Within r2SCAN meta-GGA, Al4CuNbRu4(010) (#38) (8.4 Å thick layer) is found to have a mean nearest-neighbour (NN) spacing of 2.552 Å, a film thickness (nucleus to nucleus) of 6.486 Å and a minimum atomic pair distance r_min of 2.501 Å.
Neutral Se on the Mo site (site 1 of 2) in a sheet of Mo2Se6W (27-atom supercell) was studied in HSE06 hybrid DFT, where its theoretical max. energy gap near EF equals 0.710 eV and its theoretical occupied-unoccupied gap equals 0.348 eV.
Within PET-OMat-S (machine-learned potential), IrMgRuSn(110) (#216) (8.9 Å thick layer) is found to have a surface energy σ of 1.58 J/m².
Cs2PdS2(110) (#36) (10.6 Å thick layer) was studied in r2SCAN meta-GGA, where its E_vac − E_VBM equals 2.13 eV.
FeNi4Pt (#10) was studied in r2SCAN meta-GGA, where its net magnetic moment μ equals 1.10 Bohr magnetons per atom.
Within optPBE-vdW, Co3Ru (#187) is found to have a density of states N(E) averaged over approximately EF ± 0.2 eV of 1.054 states/eV per atom, a mean magnitude of the group velocity on the Fermi surface of 3.332 10⁵ m/s, a spin polarization near the Fermi level of -20.16 % and a max. atomic spin moment ms of 1.591 Bohr magnetons.
Rh2Sn (#62) was studied in HSE06 hybrid DFT, where its density of states N(E) averaged over approximately EF ± 0.4 eV equals 0.520 states/eV per atom.
Within HSE06 hybrid DFT, a neutral N self-interstitial in AlGaIn4N6 (#143) (36-atom supercell) (remark: doubtful) is found to have a theoretical max. energy gap near EF of 0.588 eV.